Computed values

With PBEsol, we obtain for Cd_Al in RuCuAl in F4̄3m, No. 216 (on 1 of 8 sublattice sites) a calculated gap between filled and empty levels of 0.000 eV. With PBE+D3(BJ), we obtain for V_Te⁰ in trigonal tellurium in P3₁21, No. 152 (pure-element reservoirs, 27-atom supercell) (remark: doubtful) a formation energy of 0.79 eV. In the lab, Te (P3121) shows a vacancy formation energy of 0.8 eV (single crystal, approximate, from quenched-in acceptor concentration attributed to vacancies, quenching).